At the DFT-r2SCAN level, a Sn-on-Ga substitution (Sn(Ga)) in tetragonal GaZn2AgSe4 in I-42m (substitution level 1/4) shows a lattice constant a of 5.836 Å, a lattice constant c of 11.44 Å, a mean distance from the doped site to its 4 nearest neighbours of 2.684 Å and a change in volume per atom of 2.479 %.
According to AM05, a Pb-on-Mg substitution (Pb(Mg)) in trigonal Cu2MgCa2 in P-3m1 (substitution level 1/6) (remark: doubtful: it includes the strain energy of another functional's geometry) has a substitution energy of 0.01 eV.